Computed values

At the DFT-r2SCAN level, CoIr$_{6}$Si$_{7}$ (No. 123) shows a ΔE$_{f}$ of -0.30 eV/atom.
According to DFT-r2SCAN, In2HfC (P63/mmc) has a ΔE$_{f}$ of 0.69 eV/atom.
According to PET-OMat-S (machine-learned potential), Ge$_{5}$S$_{2}$Se$_{2}$Te (No. 160) has a ΔE$_{f}$ of -0.18 eV/atom.
At the DFT-r2SCAN level, Ba$_{4}$IrO$_{6}$ (No. 167) shows a ΔE$_{f}$ of -2.42 eV/atom.
According to DFT-PBEsol, Co$_{4}$NiTi (No. 216) has a ΔE$_{f}$ of -0.12 eV/atom.
At the DFT-PBEsol level, CaPbTe$_{2}$ (No. 123) shows a ΔE$_{f}$ of -1.01 eV/atom.
According to DFT-PBEsol, Al$_{3}$CoNi$_{2}$ (No. 123) has a ΔE$_{f}$ of -0.66 eV/atom.
According to rSCAN, Pt$_{2}$Si$_{2}$TiZr (No. 115) has a ΔE$_{f}$ of -1.05 eV/atom.
According to SevenNet-l3i5 (machine-learned potential), LiUO3 (R-3c) has a ΔE$_{f}$ of -2.92 eV/atom. In the lab, LiUO3 (R3c) shows a formation enthalpy of -1522.3 kJ/mol (298.15 K).
According to SevenNet-0 (machine-learned potential), Ir$_{7}$Zn (No. 225) has a ΔE$_{f}$ of -0.02 eV/atom.
At the DFT-HSE06 level, Ge$_{2}$O$_{6}$SnZr (No. 6) shows a ΔE$_{f}$ of -1.95 eV/atom.
According to DFT (LDA), Ga$_{2}$SZr$_{4}$ (No. 12) (remark: doubtful: it includes the strain energy of another functional's geometry) has a ΔE$_{f}$ of -1.00 eV/atom.
According to DFT-PBEsol, Co$_{4}$Ir (No. 87) has a ΔE$_{f}$ of 0.04 eV/atom.
At the optB86b-vdW level, GeNi$_{3}$Pt$_{3}$Si$_{5}$ (No. 99) shows a ΔE$_{f}$ of -0.43 eV/atom.
According to HSE06+D3(BJ), BaBrPb (No. 166) has a ΔE$_{f}$ of -1.58 eV/atom.
At the DFT (LDA) level, C$_{6}$H$_{9}$InF$_{3}$NO (No. 14) (remark: doubtful: it includes the strain energy of another functional's geometry) shows a ΔE$_{f}$ of -0.73 eV/atom.
At the DFT-PBEsol level, Ba$_{3}$Bi$_{2}$P$_{4}$ (No. 15) shows a ΔE$_{f}$ of -0.62 eV/atom.
At the rev-vdW-DF2 level, Mo2Co5NiAl4 (I4/mmm) (remark: doubtful: it includes the strain energy of another functional's geometry) shows a ΔE$_{f}$ of -0.41 eV/atom.
At the optPBE-vdW level, AuSb (No. 11) shows a ΔE$_{f}$ of -0.02 eV/atom.
According to DFT-PBEsol, AlGa$_{2}$N$_{2}$P (No. 156) has a ΔE$_{f}$ of -0.51 eV/atom.
According to DFT-PBEsol, Ni$_{3}$PtSr$_{2}$ (No. 166) has a ΔE$_{f}$ of -0.24 eV/atom.
According to rev-vdW-DF2, MoNbSe$_{8}$Ta$_{2}$ (No. 25) has a ΔE$_{f}$ of -0.79 eV/atom.
According to revTPSS, InCu₂BSe₄ (Aem2, orthorhombic) (remark: doubtful: it includes the strain energy of another functional's geometry) has a ΔE$_{f}$ of -0.15 eV/atom.
At the SevenNet-l3i5 (machine-learned potential) level, Ta$_{3}$Zr (No. 225) shows a ΔE$_{f}$ of 0.13 eV/atom.
At the AM05 level, Si$_{8}$Ta$_{5}$Zr$_{3}$ (No. 6) (remark: doubtful: it includes the strain energy of another functional's geometry) shows a ΔE$_{f}$ of -0.70 eV/atom.
According to MACE-MPA-0 (machine-learned potential), Fe2Ir5 (Immm) (remark: not the ground state) has a ΔE$_{f}$ of -0.03 eV/atom.
At the TM level, Ga$_{3}$Mg$_{2}$Ni$_{2}$ (No. 12) (remark: doubtful: it includes the strain energy of another functional's geometry) shows a ΔE$_{f}$ of -0.37 eV/atom.
At the DFT-HSE06 level, ZrNbCoSi2 (I-4m2) (remark: doubtful: it includes the strain energy of another functional's geometry) shows a ΔE$_{f}$ of -0.57 eV/atom.
At the vdW-DF-C09 level, Mg$_{6}$SrZn$_{4}$ (No. 187) shows a ΔE$_{f}$ of -0.11 eV/atom.
According to TM, YTiNbIr2 (I-4m2) has a ΔE$_{f}$ of -0.59 eV/atom.
At the DFT-HSE06 level, Co$_{4}$Fe$_{8}$Ge$_{3}$Si (No. 215) (remark: doubtful) shows a ΔE$_{f}$ of -0.14 eV/atom.
At the SevenNet-l3i5 (machine-learned potential) level, Co$_{2}$Fe$_{2}$Ga$_{2}$NiPt (No. 115) shows a ΔE$_{f}$ of -0.30 eV/atom.